{"formula": "Al7Ga2P3As6", "sg": "Cm", "case": "-4.5% uniaxial strain along [100]", "xc": "PBEsol", "distance from As to its farthest first-shell neighbor [Å]": 2.452, "avg. transverse strain ε_T [%]": 1.219}
{"formula": "In₃P₂As", "sg": "Pmm2, No. 25", "case": "+2% biaxial strain in the (001) plane", "xc": "r2SCAN", "distance from As to its farthest first-shell neighbor [Å]": 2.648, "lattice strain perpendicular to the (001) planes [%]": -2.232}
{"formula": "Al₈GaInAs₁₀", "sg": "Cm, No. 8", "case": "+2% biaxial strain in the (100) plane", "xc": "PBE", "distance from As to its farthest first-shell neighbor [Å]": 2.662, "lattice strain perpendicular to the (100) planes [%]": -1.059}
{"formula": "GaIn₂PAs₂", "sg": "Imm2, No. 44", "case": "+0.5% biaxial strain in the (100) plane", "xc": "PBE", "distance from As to its farthest first-shell neighbor [Å]": 2.655, "lattice strain perpendicular to the (100) planes [%]": -0.292}
{"formula": "SnZnPAs", "sg": "I2₁2₁2₁, No. 24", "xc": "PBEsol", "distance from As to its farthest first-shell neighbor [Å]": 2.601}
{"formula": "Ta₂As₃P", "sg": "Cm, No. 8", "case": "-2% uniaxial strain along [001]", "xc": "PBEsol", "distance from As to its farthest first-shell neighbor [Å]": 3.042, "avg. transverse strain ε_T [%]": 0.447}
{"formula": "Fe₂LaAsN", "sg": "Cmcm, No. 63", "case": "+2% biaxial strain in the (100) plane", "xc": "PBEsol", "distance from As to its farthest first-shell neighbor [Å]": 2.455, "lattice strain perpendicular to the (100) planes [%]": -1.753}
{"formula": "GaIn₂As₃", "sg": "Imm2, No. 44", "case": "-1% biaxial strain in the (001) plane", "xc": "PBE", "distance from As to its farthest first-shell neighbor [Å]": 2.664, "lattice strain perpendicular to the (001) planes [%]": 0.986}